DFT results

formula; case; method; remark; binding energy against dissociation into 2 free H atoms (positive = bound), with charge +1 conserved [eV]; binding energy against dissociation into 2 free H atoms (positive = bound), with charge 0 conserved [eV]; −ΔE for the capture of 2 free H atoms, E_F at midgap of a-La2O3 [eV]; E_b relative to 2 free H atoms (positive if bound), E_F at the CBM of a-La2O3 [eV]
V_O–2H complex near the interface of a-La2O3 on a-SiO2; 6.0 Å into the a-SiO2 from interface 1; HSE06 hybrid DFT; "one site in one model; not checked against measurements"; 4.79; 5.66; 5.66; 5.66